compound & space group & functional & remark & formation enthalpy [eV atom⁻¹] \\
\hline
B2 VRu & Pm-3m & BLYP & - & -0.2 \\
Sr3Ca5Ru2N8 & P1 & DFT (PBEsol) & - & -0.6 \\
Sn₃Si₂C₃ & Fmm2 & DFT (r2SCAN) & - & 0.6 \\
CuTiP2 & P4/nmm & MS-B86bl & - & -0.6 \\
RuCaSr₃N₄ & P1 & DFT (PBEsol) & - & -0.6 \\
NbTaCa₄N₆ & C2 & revTPSS & doubtful: it includes the strain energy of another functional's geometry & -1.2 \\
ordered Al₀.₂₅Ga₀.₇₅Te & Pm3̄m & DFT-LDA & - & -0.3 \\
In₂Ni₃W & P4/mmm & DFT (PBEsol) & - & 0.0 \\
ZnHgCdSe₃ & Cc & DFT (r2SCAN) & - & -0.6 \\
AuCd2InSe4 & Cm & PET-OMat-S (machine-learned potential) & - & -0.5 \\
Cd₂Zn₂MgTe₅ & P1 & PET-OMat-S (machine-learned potential) & - & -0.5 \\
potassium tribromide (KBr₃) & R3̄m & PET-OMAD-S (machine-learned potential) & - & -1.0 \\